* PtSSe (space group Cm), sheet, 1 layer: r²SCAN+D3(BJ) (remark: doubtful) electron affinity χ 4.35 eV
* monoclinic Fe2Mn5 (001) surface (space group C2/c), 9.4 Å film: PBEsol (remark: doubtful) D(E) averaged from about 0.2 eV below to about 0.2 eV above EF 1.267 states/eV per atom, near-EF spin polarization -2.29 %, max. atomic spin moment ms 2.865 μ_B
* TiS3 (space group Cmcm), sheet, 2 layers: rVV10 electron affinity χ 5.23 eV
* Y5NiAu4 (space group P4/mmm), (110) surface, 5.0 Å film: r²SCAN+rVV10 D(E) averaged from about 0.2 eV below to about 0.2 eV above EF 0.953 states/eV per atom
* Ba2Pd6SiAs (space group R-3m), neutral Pd vacancy, 30-atom cell: r²SCAN D(E) averaged from about 0.4 eV below to about 0.4 eV above EF 0.349 states/eV per atom
* trigonal ZrHfSbAs (space group P-3m1): PET-MAD-S 1.6 (machine-learned potential) single-crystal elastic constant C44 105.2 GPa, ν_VRH 0.270, longitudinal wave velocity of the polycrystalline aggregate 4.598 km s⁻¹, aggregate shear-wave velocity VS 2.580 km s⁻¹, ΘD (elastic) 305.0 K
* tetragonal Zr2Sb (100) surface (space group I4/mmm), 6.1 Å film: HSE06 computed band gap 0.00 eV
* monoclinic Mo2YLaN6 (space group Pm): PBEsol mixing enthalpy with respect to P21/m YMoN3 and P21/m LaMoN3 17.05 meV/atom
* monoclinic Cu2Ni7La3 (space group C2/m), Ag substituting for Ni (Ag_{Ni}) (6-fold site), 1 in 21: r²SCAN lattice parameter a 8.819 Å, cell parameter along the b axis 5.092 Å, cell length c 8.838 Å, mean dopant-site bond length (CN = 6) 2.663 Å, relative change in volume per atom 1.784 %
* tetragonal NpNa4O5 (space group I4/m): PBEsol+U max. atomic spin moment ms 1.275 μ_B
* rhombohedral Al2PAs (space group R-3m), neutral As vacancy (V_{As}), 32-atom cell, from the pure elements: rMS-RPBEl (remark: doubtful: it includes the strain energy of another functional's geometry) ΔEf 1.12 eV
* trigonal PtRhRu3 (space group P3m1): HSE06 ΔHf 0.04 eV/atom
* Sc3GeS2, (001) film, about 11 Å thick ({110} on the underlying cubic axes): LDA work function 3.09 eV
* tetragonal ZrHfSi2 (110) surface (space group P4/mmm), 8.0 Å film: PBEsol γ_surf 1.26 J/m2
* monoclinic Sn2CaRb2Se4 (space group C2/m): HSE06 lattice parameter a 17.84 Å, cell parameter along the b axis 4.210 Å, cell length c 8.816 Å, density 4.328 g/cc, average nearest-neighbour interatomic distance 2.857 Å, lattice angle β of the conventional cell 117.7 degrees
* triclinic Ga2Cu3Au6 (100) surface (space group P-1), 13.7 Å film: LDA computed band gap 0.00 eV